1. tetragonal pentatungsten trisilicide: DFT (r2SCAN) shear modulus 136 GPa, Young's modulus 353 GPa
2. Na2HgO2 (#139): r2SCAN+rVV10 shear modulus 25 GPa, Young's modulus 66 GPa
3. Zr5TaSi4 (#83): r2SCAN+rVV10 shear modulus 105 GPa, Young's modulus 257 GPa
4. Er4Pb2C (#139): DFT (r2SCAN) shear modulus 48 GPa, Young's modulus 118 GPa
5. CrGeSbO6 (#102): r2SCAN+U shear modulus 128 GPa, Young's modulus 324 GPa
6. GdNi3 (#166): DFT (r2SCAN) shear modulus 58 GPa, Young's modulus 154 GPa
7. HfZr2C2 (#15): DFT (r2SCAN) shear modulus 117 GPa, Young's modulus 285 GPa
8. InSiS3 (P-31m): r2SCAN+rVV10 shear modulus 20 GPa, Young's modulus 51 GPa
9. SrCd2Ge2 (#139): DFT (r2SCAN) shear modulus 16 GPa, Young's modulus 43 GPa
10. SrZn2O3 (#71): r2SCAN+rVV10 shear modulus 63 GPa, Young's modulus 164 GPa
11. Y3Cu9Al2 (#71): DFT (r2SCAN) shear modulus 39 GPa, Young's modulus 104 GPa
12. La3HgBr3 (#221): r2SCAN+rVV10 shear modulus 25 GPa, Young's modulus 63 GPa